Calculated properties

## BaSrTiTe₂Se₂ in P2₁, no. 4
PBE0+SOC results
remark: doubtful: the cell and its end members may not have kept one structure
mixing energy relative to BaSrTiSe₄ and BaSrTiTe₄ in the P21/m structure: 5.089 meV atom⁻¹